formula  case  functional  remark  result
atomic H on the Si-terminated C49-TiSi2(021) surface  axes a < c < b, the most weakly bound atom of an adsorbed layer of 9.8 H atoms/nm² (8 per cell), with the others left on the surface, most stable site  rev-vdW-DF2  the real surface would probably be partly covered by its own adatoms  height of the hydrogen atom over the uppermost atoms of the pristine surface 0.38 Å; distance from the hydrogen atom to its nearest silicon neighbor 1.64 Å; distance from the hydrogen atom to its nearest titanium neighbor 2.02 Å; d(H–H) to the nearest other atom of the adlayer 2.36 Å; net charge on hydrogen (Bader partitioning) -0.63 e
H_Ru defect 3.0 Å below the Ru(101̄0) surface  vacancy formation included, H at the side of the vacancy  rev-vdW-DF2  -  height of the hydrogen atom over the uppermost atoms of the pristine surface -4.14 Å; shift of H from its lattice site 1.18 Å; distance from the hydrogen atom to its nearest ruthenium neighbor 1.86 Å; net charge on hydrogen (Bader partitioning) -0.14 e; max. host atom displacement 0.05 Å